Simulation summary

According to scalar-relativistic r2SCAN, an isolated neutral C–P atom pair (spin treatment: unrestricted, state: lowest found) has a 2M_S at R = 0.07 Å of 3, a 2M_S at R = 0.1 Å of 3, a 2M_S at R = 0.125 Å of 1, a 2M_S at R = 0.15 Å of 1, a 2M_S at R = 0.2 Å of 1 and a 2M_S at R = 0.25 Å of 1. At the scalar-relativistic r2SCAN level, an isolated neutral Pb–Bi atom pair (spin treatment: unrestricted, state: lowest found) shows a 2M_S at R = 0.45 Å of 1, a 2M_S at R = 0.5 Å of 3, a 2M_S at R = 0.6 Å of 1, a 2M_S at R = 0.7 Å of 3, a 2M_S at R = 0.8 Å of 3 and a 2M_S at R = 1 Å of 1. At the scalar-relativistic r2SCAN level, an isolated neutral K–Cu atom pair (spin treatment: unrestricted, state: lowest found) shows a 2M_S at R = 0.2 Å of 2, a 2M_S at R = 0.25 Å of 0.00, a 2M_S at R = 0.3 Å of 0.00, a 2M_S at R = 0.35 Å of 0.00, a 2M_S at R = 0.4 Å of 2 and a 2M_S at R = 0.45 Å of 2. At the scalar-relativistic CCSD(T) level, an isolated neutral Mn–Lu atom pair (spin treatment: unrestricted, state: lowest found) (remark: unlike r2SCAN's) shows a 2M_S at R = 0.3 Å of 0.00, a 2M_S at R = 0.35 Å of 0.00 and a 2M_S at R = 1.5 Å of 0.00.